First-principles data

* La$_{2}$Au$_{6}$Al (P-3m1, No. 164), neutral H interstitial, 27-atom supercell: r²SCAN+D3(BJ)-ATM electronic density of states near the Fermi level (within about 0.4 eV) 0.415 states/eV per atom
* Ba$_{6}$PtSb$_{2}$ (P31m, No. 157), As atom occupying a Sb lattice site, site fraction 1/6: HISS electronic density of states near the Fermi level (within about 0.4 eV) 0.673 states/eV per atom
* RhIn2 (P4/mmm): r²SCAN electronic density of states near the Fermi level (within about 0.4 eV) 0.463 states/eV per atom
* TaNb$_{7}$ (I4/mmm, No. 139): r²SCAN electronic density of states near the Fermi level (within about 0.4 eV) 1.377 states/eV per atom
* Ir$_{4}$Pt$_{4}$Cu$_{3}$Ni$_{3}$ (P1, No. 1): r²SCAN+rVV10 electronic density of states near the Fermi level (within about 0.4 eV) 1.159 states/eV per atom
* Hf4Ti3CN6 (R3m), Sn substituting for Ti (site 1 of 3), 16.7% Sn: LDA electronic density of states near the Fermi level (within about 0.4 eV) 0.299 states/eV per atom
* Ba2Pd3Ga4Sn (C222), Zn substituting for Ga (site 1 of 3), 1 in 12: PBEsol (remark: doubtful: a reported test of magnetic order or of stability may not show what is said of it) electronic density of states near the Fermi level (within about 0.4 eV) 0.504 states/eV per atom
* V$_{4}$In$_{2}$CN (P-3m1, No. 164), Si atom occupying a C lattice site, site fraction 1/4: HSEsol electronic density of states near the Fermi level (within about 0.4 eV) 0.434 states/eV per atom